β-trisilicon tetranitride in P63/m, no. 176, Os substitutional on Si (Os_Si), spin magnetic moments of 1 and 2 μB in charge states -3 and -4, respectively by DFT-HSE06 (remark: one charge is never the lowest (negative U); the spin is unsure; an unsure charge correction; such values missed their lab check) => E(q = -3, Req of q = -4) − E(q = -3, Req of q = -3) 0.96 eV, S (q = -3, from the q = -4 geometry) 19, effective phonon energy at charge -3, -3/-4 configuration coordinate 44 meV, E(q = -4, Req of q = -3) − E(q = -4, Req of q = -4) 1.03 eV, S (q = -4, from the q = -3 geometry) 19, effective phonon energy at charge -4, -3/-4 configuration coordinate 48 meV